Simulation summary

Ba2Pt2Zn (Immm, No. 71) | r²SCAN | nearest neighbours (Pt–Zn): 2.65 Å | nearest neighbours (Ba–Pt): 3.30 Å
LaSc2NiRh2Sn3 (Amm2) | r²SCAN | nearest neighbours (Ni–Sn): 2.59 Å | nearest neighbours (Rh–Sn): 2.69 Å | nearest neighbours (Sc–Rh): 2.88 Å | nearest neighbours (La–Rh): 2.95 Å